Calculated properties

the gas-phase dissociative electron attachment e⁻ + Mo(CO)2(N2) → Mo(CO)(N2)⁻ + CO by B2GP-PLYP-D3(BJ)//ωB97X-D3(BJ) (remark: not checked against measurements; the double hybrid and the other functionals disagree; a ground state's spin is unsure) → minimum energy thermochemically required for the reaction at 0 K 2.13 eV
gas-phase reaction Ru(chd)(CO)2 + SiF(OH)(OSiH3)2 → RuH(OSiF(OSiH3)2)(chd)(CO)2, second reactant: a molecular model of a silanol beside a fluoride; surface modeled: silica; chd: 1,3-cyclohexadiene by transition-state theory with Eckart tunneling on ωB97M-V//ωB97X-D3(BJ) (remark: not checked against measurements; part of the path wasn't followed, so the barrier may be higher) → log10(k_∞/cm³ molecule⁻¹ s⁻¹) at 100 °C -25.5, log10(k_∞/cm³ molecule⁻¹ s⁻¹) at 200 °C -23.9, log10(k_∞/cm³ molecule⁻¹ s⁻¹) at 300 °C -22.8, log10(k_∞/cm³ molecule⁻¹ s⁻¹) at 400 °C -22.0
gaseous GeCl4(NMe3), name: tetrachloro(trimethylamine)germanium by ωB97M-V//ωB97X-D3(BJ) → energy of the optimised cation (weakly bound fragments) relative to the cation at the neutral geometry -2.68 eV, adiabatic minus vertical energy of the anion (relaxed anion is a loose complex of fragments) -1.20 eV
amorphous gallium zinc oxide with an atomic Ga:Zn ratio of 5:1, O atom (bonded to 2 Ga and 1 Zn; 3.24 Å from the defect) at an O vacancy holding one H (charge -1; as H on metal; the missing O was bonded to 3 Ga; nearest metals Ga at 1.3 Å, Ga at 2.0 Å, Ga at 2.4 Å, Ga at 3.0 Å and Ga at 3.5 Å) by LAK on r2SCAN geometries (remark: such values missed their lab check; a learned potential made the glass; metals trap two of the electrons, and in HSE06 such forms are almost never as stable as charge +1) → electric quadrupole coupling constant C_Q of the O-17 nucleus 5.43 MHz
tetragonal rutile SnO2, palladium on the tin site by r²SCAN (remark: the spin is unsure) → unpaired electron count at charge +1 1, unpaired electron count at charge 0 0.0, m_loc(Pd), q = +1, PAW-sphere projection 0.27 μB
m-ZrO2, rhodium on the zirconium site, spin state with total moment 1 μB for defect charge -2 and 0 μB for defect charge -3 by HISS (remark: one charge is never the lowest (negative U)) → total mass-weighted distortion ΔQ (-2/-3) 2.39 amu^½ Å, largest shift in atomic position between the relaxed -2 and -3 charge states 0.18 angstrom
H-passivated Si(100)-2×1 surface made up of H–Si–Si–H dimers, band of the antisymmetric C-H stretch of CH3 bonded to N (the lower in wavenumber of 2 such; 5 modes per cell) at the reacting site after the step Si-H* + Hf(NEtMe)4 → Si-Hf(NEtMe)3* + HNEtMe, computational cell 1.2 nm² in area by GGA-PBEsol (remark: not checked against measurements; the product may have lower forms) → absolute IR intensity A per cell (E-field perpendicular to the surface) 36 km/mol
clean TiN(100) surface, reaction [C2H5O]* + Mo(PhEt)2 → [C2H5O]Mo(PhEt)* + PhEt (Mo(PhEt)2 = bis(ethylbenzene)molybdenum) at a full inhibitor layer of ethanol (bound by EtOH → C2H5O* + ½ H2; 6.7 per nm²), less one molecule per cell,, 1.78 nm² of surface per supercell by rev-vdW-DF2//r2SCAN+rVV10 (remark: not checked against measurements; an unconfirmed saddle) → E_TS relative to the separated reactants 1.96 eV, activation barrier relative to the adsorbed state 2.69 eV
gas-phase dissociation InBr3(SMe2) → InBr2(SMe2) + Br by PBE0-D3(BJ)//ωB97X-D3(BJ) (remark: not checked against measurements) → bond dissociation energy (BDE) at 0 K 3.38 eV
OSiO* -> SiO* + O* on γ-TiAl(110) with Al termination by harmonic transition-state theory on RPBE//rev-vdW-DF2 → 200 °C forward rate constant, log10(k/s⁻¹) 9.7, 300 °C forward rate constant, log10(k/s⁻¹) 10.3, 400 °C forward rate constant, log10(k/s⁻¹) 10.7, log10 of the reverse reaction rate per site in s⁻¹ at unit coverages and 300 °C 6.7
(-111) surface of monoclinic HfO2, bare at first, then loaded with 10.7 HF per nm², reaction HF(g) → HF(surface, split or whole), periodic surface cell, 1.31 nm² in area by RPBE//r2SCAN+rVV10 (remark: not checked against measurements; a rebuilt layer, which a real surface needn't reach) → avg. reaction energy, zero to current coverage -0.95 eV, average reaction energy from 6.9 per nm² to this coverage -0.46 eV
Mo3Pt2N (P4132), r2SCAN structure by LAK + Boltzmann transport with a constant relaxation time (remark: the same calculation in r2SCAN missed its lab check on Hall coefficients for a constant mean free path) → low-field Hall coefficient R_0 at T = 295 K -0.351 ×10⁻¹⁰ m³/C
dissociative ionization of gaseous C4F10 by electron impact to give rearranged CF3CFCF2CF3⁺, neutral F and 2 outgoing electrons, parent molecule: decafluorobutane by ωB97M-V//ωB97X-D3(BJ) → minimum energy thermochemically required for the reaction at 0 K 14.28 eV
InP:Si (F-43m, [Si] = 1.2×10²¹ cm⁻³, 6.25% of the In sublattice), periodically repeated neutral impurities, r2SCAN+rVV10 lattice of the pure host by r²SCAN (remark: not checked against measurements) → (E_F − E_CBM)_SOC − (E_F − E_CBM)_noSOC for the rigid-band pristine host with the same number of electrons -0.002 eV
(10-10) slab in vacuum with 7 cation layers cleaved from bulk wurtzite GaN (space group P6_3mc), bare surfaces by r2SCAN+rVV10 (remark: not checked against measurements; the k-mesh can miss a band edge) → average bulk-based EA of the two surfaces 3.76 eV
reaction Ir(C2H4)(Cp)* → Ir(Cp)* + C2H4* on Ir(211) by rev-vdW-DF2 → TS Ir···C distance (bond cleavage) 2.38 angstrom, ν‡ (magnitude of the imaginary frequency, fixed slab) 115 cm⁻¹, net Bader charge of the adsorbate at the transition state -0.20 e, ΔZPE‡ (forward) -0.15 eV
[Si(C2O4)(OH)3]⁻ + C2H2O4 = [Si(C2O4)2(OH)(H2O)]⁻ + H2O (aqueous), ligand, in any protonation state: oxalate by PBE0-D3(BJ)/SMD//B3LYP-D4 with 12 explicit outer waters (remark: not checked against measurements, and ωB97M-V/SMD's mean absolute error on binding constants is 1.8 log units) → log10 equilibrium constant (25 °C) 3.8
4H-SiC (P63mc), Au on Si's site, on the hexagonal site of Si, net spin 2 μB at charge +1 and 3 μB at charge 0 by HISS (remark: such values missed their lab check) → full width at half maximum of the emission band at 0 K for electron capture at charge +1 0.34 eV
bare ruthenium(0001), reaction Ru(EtCp)(dmpd) → C14H19Ru* + H* (by C-H scission; Ru(EtCp)(dmpd) = (2,4-dimethylpentadienyl)(ethylcyclopentadienyl)ruthenium) at a full inhibitor layer of 3-hexyne (bound by hexyne → C6H9* + ½ H2; 3.2 per nm²), less one molecule per cell,, lateral cell area 1.57 nm², under 10 Pa of gas by transition-state theory on rev-vdW-DF2//r2SCAN+rVV10 (remark: not checked against measurements; an unconfirmed saddle; with estimated vibrations) → activation energy for reaction out of the adsorbed state from the Arrhenius equation at 250 °C 1.24 eV, lg(k/s⁻¹) for the reaction starting from the adsorbed state, 250 °C 2.1, decadic logarithm of the reverse reaction rate constant, k in s⁻¹, at 250 °C 8.5, log10 of the reactive sticking coefficient at 250 °C -12.7
atomic O adsorbed on Co(0001), with a full layer of H in fcc hollows, coverage 1.19 per nm² by r2SCAN+rVV10 (remark: at best metastable, as a reacted form is lower in r2SCAN+rVV10; a bond of the surface opens) → shortest O-Co bond length between adsorbate and surface 1.85 angstrom
electron-impact fragmentation of Ru(CO)3(N2) gas into the anion Ru(CO)3⁻ and the cation N2⁺ by r2SCAN-D4//ωB97X-D3(BJ) (remark: not checked against measurements) → minimum energy thermochemically required for the reaction at 0 K 14.56 eV
the reaction MoO(OH)Br2* → MoOBr2* + OH* on Mo/N-terminated β-Mo2N(001) by r2SCAN+rVV10//rev-vdW-DF2 (remark: the same calculation in rev-vdW-DF2 missed its lab check) → E_a from the adsorbed reactant 1.02 eV
gas-phase dissociative electron attachment e⁻ + Si(OtBu)3 → Si(OtBu)2 + OtBu⁻ by PBE0-D3(BJ)//ωB97X-D3(BJ) (remark: not checked against measurements) → minimum energy thermochemically required for the reaction at 0 K 1.31 eV
amorphous indium gallium oxide with an atomic In:Ga ratio of 3:1, O atom (bonded to 3 In; 3.61 Å from the defect) at an O vacancy holding one H (charge +1; as H on metal; the missing O was bonded to 3 In and 1 Ga; nearest metals In at 2.1 Å, In at 2.4 Å, In at 2.5 Å, Ga at 3.2 Å and Ga at 3.4 Å) by HSE06 on r2SCAN geometries (remark: such values missed their lab check; a learned potential made the glass; includes a lasting rearrangement of the glass) → electric quadrupole coupling constant C_Q of the O-17 nucleus 4.39 MHz